Calculated properties

r2SCAN+rVV10 gives MeOH adsorbed on bare GaP(110) (coverage 0.80 per nm², intact) a shortest bond from adsorbate O to surface Ga of 2.07 Å, a largest change in O-H bond length on adsorption of 0.023 Å, a largest change in C-O bond length on adsorption of 0.022 Å and a largest change in C-H bond length on adsorption of -0.006 Å.